Computed values

Within r²SCAN molecular dynamics, one impact of a neutral 25 eV Ar atom on bare Ru(0001) plus 15.9 O/nm² (along the normal, straight-in line passing 0.79 Å from O (z = +1.2 Å) and 0.77 Å from Ru (z = 0), z from the top, slab at 0 K, depth convention positive below the host's highest atom) (remark: one trajectory, not a mean) is found to have a r(projectile–nearest atom) at t = 56.9 fs of 2.52 Å, a r(projectile–nearest atom) at t = 71.9 fs of 2.77 Å, a r(projectile–nearest atom) at t = 86.9 fs of 3.21 Å and a r(projectile–nearest atom) at t = 101.7 fs of 3.81 Å. Within transition-state theory with Eckart tunneling on r²SCAN-D4//ωB97X-D3(BJ), the gas-phase ligand exchange MoO2(acac)2 + Al(CH3)2Cl → MoO2(acac)Cl + Al(acac)(CH3)2 (acac: acetylacetonate) (remark: not checked against measurements; overstated, as the saddle lies below the reactants) is found to have a log₁₀ of the second-order rate constant (cm³ molecule⁻¹ s⁻¹) in the infinite-pressure limit at 100 °C of -9.6, a log₁₀ of the second-order rate constant (cm³ molecule⁻¹ s⁻¹) in the infinite-pressure limit at 200 °C of -9.7, a log₁₀ of the second-order rate constant (cm³ molecule⁻¹ s⁻¹) in the infinite-pressure limit at 300 °C of -10.4 and a log₁₀ of the second-order rate constant (cm³ molecule⁻¹ s⁻¹) in the infinite-pressure limit at 400 °C of -11.2. Within PW6B95-D3(BJ)//ωB97X-D3(BJ), the reactant complex of the gas-phase protolysis MoBr4 + CH3OH → Mo(CH3O)Br3 + HBr (triplet) (remark: not checked against measurements) is found to have an enthalpy relative to the separated reactants at 298 K of -64.5 kJ mol⁻¹. Within PBE0-D3(BJ)/SMD//B3LYP-D4, the breaking by water, helped by H3PO4, of the Si-Si bond of an edge SiHF-Si on a ten-atom silicon cage capped with H (a (100)-face cluster model of silicon), in aqueous solution (explicit solvation by 3 further H2O, 1 mol dm⁻³ etchant, by an associative mechanism) (remark: this method missed its lab check) is found to have a Gibbs free energy of activation ΔG‡ at 25 °C for the greatest climb from the reactants or any previously reached minimum of 85.3 kJ mol⁻¹ and a decadic logarithm of the Eyring–Polanyi rate per bond in s⁻¹ at 25 °C with etchant at 1 mol dm⁻³ of -2.1. Hf substituting for Si near the interface of orthorhombic-phase Hf0.5Zr0.5O2(100) on amorphous SiO2 (z = 1.0 Å into a-SiO2 (z = 0 at interface 2), bonding neighbors: 5 O) was studied in r2SCAN (remark: one site in one model; involves a charge at which the stack's own anions bond to each other; the same calculation in HSE06 missed its lab check), where its trap level E_t(+2/0) referenced to E_V of orthorhombic Hf0.5Zr0.5O2 equals 0.88 eV. A random O atom in non-crystalline Ga-Zn oxide of metal composition Ga:Zn = 1:2 (no defects) was studied in r²SCAN with half a core hole (remark: such values missed their lab check; a learned potential made the glass), where its mean O K-edge leading-edge position at 0.25 Mb for the 11 sites with 1 Ga and 2 Zn in the first coordination shell (1 eV broadening, calibrated to the experimental ZnO peak position) equals 532.20 eV, its mean O K-edge leading-edge position at 0.25 Mb for the 18 sites with 1 Ga and 3 Zn in the first coordination shell (1 eV broadening, calibrated to the experimental ZnO peak position) equals 532.51 eV, its photon energy at which the O K-edge absorption cross-section rises to 0.25 Mb (mean of the 6 sites where the absorber is bonded to 4 Zn, 1 eV broadening, calibrated on the experimental ZnO peak) equals 532.02 eV, its center of gravity of the O K-edge absorption from 528 to 548 eV (mean of 56 sites, 1 eV broadening, energy scale calibrated to the measured ZnO peak) equals 539.03 eV, its center of gravity of the O K-edge absorption spectrum between 528 and 548 eV (broadened by 1 eV, calibrated against the measured peak of ZnO, lowest of 56 sites) equals 538.59 eV and its O K-edge absorption centroid (528–548 eV, 1 eV broadening, calibrated to the measured ZnO peak, maximum over 56 sites) equals 539.52 eV. Zn on Al's site next to Zr on Al's site in wurtzite AlN (space group P63mc) (charge +1, spin 1/2, about Cs symmetry, nucleus: Zn with 4 N at 1.96 to 2.18 Å, part of the defect, 2.18 Å from the atom with the most spin) was studied in HSE06 (remark: the isotropic part lacks core polarization), where its isotropic part of the zinc-67 hyperfine coupling equals -54.7 MHz and its Zn-67 anisotropic HFCC A_dip (A∥ = A_iso + 2A_dip) equals 9.35 MHz. Within r²SCAN molecular dynamics, the recoil ejection of H2O from the surface of rearranged form of amorphous SiO2 with OH, then modified (added HF: 4.1 per nm²) (kick along the outward normal to the group H2O as a whole, which has no covalent bonds to the surface and whose H is outermost, 1.45 nm² cell at 0 K, one trajectory after a recoil of 1.048 eV) (remark: may be off, as the trajectory didn't conserve energy well; a learned potential made the glass) is found to have a H2O height at 16.3 fs relative to its initial position of 0.53 Å, a H2O height at 32.8 fs relative to its initial position of 1.03 Å, a H2O height at 50.8 fs relative to its initial position of 1.52 Å, a H2O height at 70.3 fs relative to its initial position of 2.00 Å, a H2O height at 92.8 fs relative to its initial position of 2.51 Å and a H2O height at 118.3 fs relative to its initial position of 3.03 Å. the gas-phase abstraction Rh(MeCp)(chd) + OH → Rh(cyclo[CH2CHCHCHCHCH])(MeCp) + H2O (chd: 1,3-cyclohexadiene) was studied in transition-state theory with Eckart tunneling on PBE0-D3(BJ)//ωB97X-D3(BJ) (remark: not checked against measurements; in ωB97M-V at 300 °C it's limited by collisions, so only an upper bound; part of the path wasn't followed, so the barrier may be higher; overstated, as the saddle lies below the reactants), where its log₁₀ of the second-order rate constant (cm³ molecule⁻¹ s⁻¹) in the infinite-pressure limit at 100 °C equals -9.3, its log₁₀ of the second-order rate constant (cm³ molecule⁻¹ s⁻¹) in the infinite-pressure limit at 200 °C equals -9.2, its log₁₀ of the second-order rate constant (cm³ molecule⁻¹ s⁻¹) in the infinite-pressure limit at 300 °C equals -9.2 and its log₁₀ of the second-order rate constant (cm³ molecule⁻¹ s⁻¹) in the infinite-pressure limit at 400 °C equals -9.2. A Sc–Cl defect pair (Sc(Zr)–Cl(O)) in monoclinic O2Zr (space group P2_1/c) (q = 0, 3-fold coordinated O site, host O–Zr bond lengths 2.05–2.16 Å) was studied in r2SCAN, where its Bader charge of one O atom 3.4 Å from the defect center equals -1.35 e, its Bader charge of one Zr atom 3.5 Å from the defect center equals 2.59 e, its O Bader charge averaged over 2 atoms located 3.5 Å from the center of the defect equals -1.35 e, its Bader charge of one O atom 3.8 Å from the defect center equals -1.31 e, its Bader charge of one O atom 3.9 Å from the defect center equals -1.29 e and its Bader charge of one Zr atom 4.3 Å from the defect center equals 2.66 e. Within PBE0-D3(BJ)//ωB97X-D3(BJ), the gas-phase ion-pair formation e⁻ + Cu(thd)2 → Cu(thd)⁺ + thd⁻ + e⁻ (thd: 2,2,6,6-tetramethyl-3,5-heptanedionato) (remark: not checked against measurements) is found to have a 0 K thermochemical limit for the reaction of 7.82 eV. An O–N defect pair (O(C)–N(C)) in 4H-CSi (space group P6_3mc) (4H polytype, charge -1, on the C site with 4 Si at 1.89 Å and the C site with 4 Si at 1.88 to 1.90 Å, atom: Si with 1 O at 1.64 Å, 2 C at 1.87 to 1.89 Å and 2 Si at 2.34 to 2.64 Å, 1.6 Å from the defect) was studied in r²SCAN ΔSCF (remark: such values missed their lab check; the frozen core may make Si's shifts 10 to 20% too large), where its Si 2p binding energy shift with respect to the corresponding site in the pristine bulk equals -0.83 eV, its Si 2p core-level shift with respect to the site-averaged pristine bulk value equals -0.85 eV, its Si 2p initial-state CLS vs. the equivalent site in defect-free bulk equals -0.65 eV and its final-state contribution to the Si 2p core-level shift relative to the same site in the perfect crystal equals -0.18 eV.